atomic Cl adsorbed on fluorinated wurtzite ZnO(10-10), with 11.9 F per nm², coverage 0.75 per nm² by r2SCAN+rVV10 (remark: the gap nearly closes, so it's sensitive to the cell and method; the surface is metastable, as it has a lower form; a bond of the surface opens) -> net Bader charge on the adsorbate -0.57 e, vacuum level shift on adsorption 0.06 eV, magnitude of the adsorbate's Hirshfeld spin moment 0.01 μB
the (20-23)[1-210] symmetric tilt grain boundary in hcp Hf by RPBE (remark: not checked against measurements) -> work of separation 2.77 J/m²
cubic AlSb [F-43m], slip by 1/2[1-10] on the (111) plane, in the shuffle set, with 2×10²⁰ free holes per cm³ by LDA on r2SCAN geometries (remark: not checked against measurements) -> unstable stacking fault energy (relaxed only along the normal) 839 mJ/m²
uncovered (111) face of iridium, C atom (bonded to H, 2 C and Pt, and to Ir of the surface) of intact adsorbed Pt(MeCp)Me3, coverage 0.98 per nm² by r2SCAN+rVV10 -> bond length C-H 1.11 Å, bond length C-C 1.52 Å, bond length C-Pt 2.50 Å, bond length C-Ir (to the surface) 2.13 Å, height above the adsorbate-free surface's top heavy atom 2.0 Å
amorphous indium-zinc oxide (2:1 In:Zn), In atom (bonded to 5 O; to 6 O without the defect; 2.17 Å from the defect) at an O vacancy (charge +2; the missing O was bonded to 3 In; nearest metals In at 2.2 Å, In at 2.2 Å, In at 2.8 Å, In at 3.3 Å and In at 3.6 Å) by r2SCAN (remark: such values missed their lab check, which had only other elements; a learned potential made the glass; includes a lasting rearrangement of the glass) -> quadrupole coupling C_Q of ¹¹⁵In 179 MHz, field-gradient asymmetry η 0.58
ScOsGe [P-62m], r2SCAN structure by r2SCAN + SOC + Boltzmann transport with a constant mean free path (remark: not checked against measurements) -> transverse orbital magnetoresistance Δρ/ρ (averaged over three axes, with field times mean free path at 100 T nm) 1.0 %, transverse orbital magnetoresistance Δρ/ρ (averaged over three axes, with field times mean free path at 1000 T nm) 46 %, longitudinal orbital magnetoresistance Δρ/ρ (averaged over three axes, with field times mean free path at 100 T nm) 0.60 %, longitudinal orbital magnetoresistance Δρ/ρ (averaged over three axes, with field times mean free path at 1000 T nm) 23 %
amorphous In-Ga-Zn oxide (In:Ga:Zn = 1:1:4), O atom (bonded to 3 In and 1 Zn; 3.35 Å from the defect) at an O vacancy (charge +2; the missing O was bonded to 2 In and 2 Zn; nearest metals Zn at 2.4 Å, In at 2.4 Å, In at 2.4 Å, Zn at 2.9 Å and Zn at 3.4 Å) by r2SCAN (remark: such values missed their lab check; a learned potential made the glass) -> quadrupole coupling C_Q of ¹⁷O -2.52 MHz, field-gradient asymmetry η 0.53
aqueous cleavage of the Si-B bond of SiH2(OH)-BH3⁻ (a cluster model of boron-doped silicon) by HF2⁻, 3 further explicit waters, etchant at 1 mol/L, direct path with no adduct by ωB97M-V/SMD//B3LYP-D4 (remark: this method missed its lab check; the change with temperature is unreliable; continuum solvation is poor at so high a charge) -> Gibbs energy barrier at 80 °C (largest rise from the reactants or any minimum reached first) 127.0 kJ/mol, log10 of the Eyring rate per bond in s⁻¹ (80 °C, 1 mol/L of etchant) -5.9
amorphous Ta2O5 with 4.7 OH/nm², reaction [C2H3O2]* + MoO2Cl2 → Cl* + [C2H3O2]MoO2Cl* at a full inhibitor layer of acetic acid (bound by AcOH + OH* → C2H3O2* + H2O; 3.9 per nm²), less one molecule per cell,, 1.27 nm² cell, gas at 10 Pa by transition-state theory on r2SCAN+rVV10 (remark: not checked against measurements; in the adsorbed product the ligand only bridges to the surface; one patch of a glass that a learned potential made; the product can fall back, so it assumes a further step that takes 1 s; the slab has a lower form; with estimated vibrations) -> log10 of the net rate per site in s⁻¹, ignoring competing reactions (250 °C) -5.1, log10 of the net rate per site in s⁻¹, ignoring competing reactions (400 °C) -4.9, log10 of the net rate per site in s⁻¹, ignoring competing reactions (550 °C) -6.5
ZrSe2 monolayer supported on a polar α-In2Se3-like Ga2Se3 monolayer, 1×1 on 1×1 cells, the polar layer strained to fit, the polar layer's dipole away from ZrSe2, which lies on its sixfold side by rev-vdW-DF2 with spin-orbit coupling (remark: not checked against measurements) -> valence band maximum relative to the vacuum above (at Γ) -5.604 eV, share of the valence band maximum on layer 1 from the bottom 1 %, share of the valence band maximum on layer 2 from the bottom 99 %, conduction band minimum relative to the vacuum above (at M) -5.388 eV, share of the conduction band minimum on layer 1 from the bottom 10 %, share of the conduction band minimum on layer 2 from the bottom 90 %
first transition state in the aqueous cleavage of the Y-O bond of Y(OH)2(H2O)-OSi(OH)3 (a cluster model of a silicate of Y) by HCl, 3 further explicit waters, etchant at 1 mol/L, its parts already together, a path on which the metal first binds the new group; at this point: Y-Cl forms by B3LYP-D4/C-PCM -> Y-O distance (bond to the leaving group) 2.172 Å, magnitude of the imaginary frequency 49 cm-1, Y-Cl distance (forming bond) 3.286 Å, angle between the forming bond and the bond to the leaving group 81 degrees
W substituting for Si at the coincidence interface of tetragonal WSi2(110) with Si-terminated 3C-SiC(111), one antisite atom per 0.71 nm², matched at 4:9 surface cells, rotated by 0.2°, SiC strained by -1.7% and -2.5% by PBEsol (remark: the same calculation in r2SCAN missed its lab check; an idealized interface, with no sites tried inside the SiC) -> Rice-Wang change in the work of separation per antisite atom (negative if embrittling) (antisite atom on the WSi2 fracture surface) 0.03 eV
amorphous HfO2 with 6.7 OH/nm², methylsilane adsorbed, 1.19 nm² cell, gas at 10 Pa by transition-state theory on optB88-vdW//r2SCAN+rVV10 (remark: not checked against measurements; one patch of a glass that a learned potential made) -> log10 of the equilibrium fractional coverage by the intact molecule, ignoring reactions (250 °C) -6.0
amorphous SiO2 with 4.1 OH/nm², reaction O-H* + HfCp(NMe2)3 → O-Hf(C5H5)(NMe2)2* + HNMe2 (HfCp(NMe2)3 = (cyclopentadienyl)tris(dimethylamido)hafnium) at a full inhibitor layer of butyl(dimethylamino)dimethylsilane (bound by SiMe2(nBu)(NMe2) + H* → SiC6H15* + C2H7N; 2.1 per nm²), 1.45 nm² cell by optB88-vdW//r2SCAN+rVV10 (remark: not checked against measurements; a spectator ligand has slipped on or left its metal; one patch of a glass that a learned potential made; the slab has a lower form) -> reaction energy (from the separated reactants to the adsorbed products) -0.33 eV
decomposition of adsorbed Mo((CH3)3CN) to an adsorbed Mo atom and adsorbed (CH3)3CN on the Si-terminated (110) surface of Mo3Si by harmonic transition-state theory on optB88-vdW//rev-vdW-DF2 (remark: the same calculation in rev-vdW-DF2 missed its lab check on barriers) -> log10 of the forward rate constant in s⁻¹ (200 °C) 1.4, log10 of the forward rate constant in s⁻¹ (300 °C) 3.4, log10 of the forward rate constant in s⁻¹ (400 °C) 4.8, log10 of the backward rate constant in s⁻¹ (300 °C, per site at unit coverages) 6.7
cubic diamond (C), point defect Mo_{i}, neutral, 1e20 defects/cm³ by HSE06 (partly with r2SCAN force constants) + T-matrix and Boltzmann transport (remark: the same calculation in r2SCAN missed its lab check; from a small supercell, whose images affect the defect strongly) -> lattice thermal conductivity at 300 K (with only the defect's force-constant change, as if it had no mass) 866 W/(m K)